Calculated properties

With HSEsol, we obtain for tetragonal ReAg8 (space group I4/mmm) a cell volume per atom of 16.8 Å³ per atom.
Calculations on NbMoCN (space group R3m) (at 2.5 GPa) with TPSS yield a cell volume per atom of 10.9 Å³ per atom.
With DFT-LDA, we obtain for rock-salt BaO (-0.5% (110) biaxial strain) a cell volume per atom of 20.2 Å³ per atom.
Calculations on Ca2PdCuP2 (space group P-6m2) with SCAN yield a cell volume per atom of 19.0 Å³ per atom.